[r²SCAN+U] SnMnO4 (I41md): calculated density = 6.15 g cm⁻³, formation energy ΔE_cp relative to the most competing phases = 58 meV atom⁻¹
[DFT-HSE06] Cs2HgMnCl6 (I4/mmm): maximum local magnetic moment = 4.45 μB, magnetization = 0.00 T, energy of the lowest non-ferromagnetic order relative to the ferromagnetic state = -10 meV per magnetic atom